Crystal  Case  Functional  Remark  Result
non-crystalline In-Ga oxide of metal composition In:Ga = 2:1  O atom (neighbours Ga at 1.85 Å (which has 4 O), In at 2.14 Å (5 O), In at 2.32 Å (6 O), In at 2.33 Å (6 O)), undefected host, quenched structure no. 6, broadening width 1 eV, energies corrected to reproduce the experimental peak in ZnO  r2SCAN with a full core hole  such values missed their lab check; a learned potential made the glass  E_onset (O K-edge, σ = 0.25 Mb) 532.01 eV; centre of gravity of the oxygen K-edge X-ray absorption spectrum over 528–548 eV 538.50 eV; location of the 1st of 2 maxima in the O K-edge absorption cross-section 533.4 eV; O K-edge absorption peak energy (2nd of 2 peaks) 538.9 eV
amorphous In-Ga oxide (In:Ga = 1:5)  O atom (neighbours Ga at 1.80 Å (which has 4 O), Ga at 1.90 Å (5 O), In at 2.18 Å (6 O)), defect-free, quenched sample 4, 1 eV broadening, energy scale calibrated to ZnO's measured peak  LAK with a full core hole on r2SCAN geometries  such values missed their lab check; a learned potential made the glass  E_onset (O K-edge, σ = 0.25 Mb) 532.55 eV; centre of gravity of the oxygen K-edge X-ray absorption spectrum over 528–548 eV 538.66 eV; location of the 1st of 3 maxima in the O K-edge absorption cross-section 535.2 eV; O K-edge absorption peak energy (2nd of 3 peaks) 542.0 eV; O K-edge XANES peak position (peak 3 of 3) 546.2 eV